Calculated properties

Compound  Theory  Result
ZrO<sub>2</sub>(110) [Pca2<sub>1</sub>]/SrBi<sub>2</sub>O<sub>4</sub>(100) [C2/m] junction  r²SCAN+rVV10  work of separation 0.767 J/m²; minimum distance across the interface d<sub>min</sub> 2.16 Å; interface dipole Δ 1.29 eV
ZnTe(110) [F-43m]/MgTi<sub>2</sub>O<sub>5</sub>(001) [Cmcm] junction  r²SCAN+rVV10  work of separation 0.371 J/m²; minimum distance across the interface d<sub>min</sub> 1.97 Å; interface dipole Δ 1.38 eV
LaCuO<sub>2</sub>(01-12) [R-3m]/CdSnP<sub>2</sub>(100) [I-42d] junction  r²SCAN+rVV10  work of separation 0.574 J/m²; minimum distance across the interface d<sub>min</sub> 2.16 Å; interface dipole Δ -0.935 eV
Pm-3n Nb3Pt(110) on P-6m2 WC(10-10)  r²SCAN+rVV10  work of separation 5.56 J/m²; minimum distance across the interface d<sub>min</sub> 2.06 Å; contact potential difference Φ(Nb<sub>3</sub>Pt) − Φ(WC) -1.41 eV